{"formula": "InGaSbAs", "sg": "R3m", "xc": "SevenNet-l3i5 (machine-learned potential)", "energy of formation [eV per atom]": -0.15}
{"formula": "MgHfSi", "sg": "P63/mmc", "xc": "MACE-MPA-0 (machine-learned potential)", "elastic constant C44 [GPa]": 93.31, "Poisson's ratio (Hill average)": 0.262, "longitudinal speed of sound in a polycrystal [km/s]": 5.123, "transverse speed of sound in a polycrystal [km/s]": 2.910, "elastic Debye temperature [K]": 370.6}
{"formula": "trigonal SnSi5C6", "sg": "P3m1, #156", "xc": "PBE+rVV10L", "calculated band gap [eV]": 0.65}
{"formula": "Sb2S3", "case": "sheet, -0.8% uniaxial strain along a shortest lattice vector", "xc": "GGA-PBE", "ionization potential [eV]": 5.87}